First-principles data

Compound	Space group	System	Method	E$_{f}$ [eV/atom]	experiment
CuPdSr	No. 74	-	DFT-r2SCAN	-0.37	-
HfTe4	P21/m	-	DFT-HSE06	-0.62	-
Rh2SnSi	Pmmn	-	DFT-r2SCAN	-0.70	-
La2CoIrO6	P21/c	-	DFT-r2SCAN	-2.41	-
stannite CCdTS	No. 121	-	DFT-r2SCAN	-0.53	-
InLa$_{3}$Ru	No. 40	ISPIN = 1	DFT-r2SCAN	-0.42	-
GeTe$_{5}$Tl$_{2}$	No. 127	-	r2SCAN+rVV10	-0.19	-
Ca3CdO4	Pm-3m	-	DFT-r2SCAN	-2.74	-
Al$_{9}$BO$_{19}$Si$_{2}$	No. 8	-	r2SCAN0	-3.27	-
Au$_{3}$Ca$_{5}$	No. 140	-	DFT-r2SCAN	-0.71	-
Ni$_{3}$O$_{9}$Sr$_{4}$	No. 150	-	r2SCAN+U	-2.10	-
Fe4O5	I4/m	-	r2SCAN+U	-1.50	-
8H hexagonal barium manganese trioxide	-	-	r2SCAN+U	-2.54	-
Al$_{6}$CaPt	No. 123	-	DFT-r2SCAN	-0.54	-
ordered Cd$_{0.75}$Zn$_{0.25}$O	No. 65	-	DFT-r2SCAN	-1.28	-
body-centered tetragonal niobium(IV) oxide	No. 88	-	DFT-HSE06	-2.65	formation enthalpy -796.2 kJ/mol (298 K)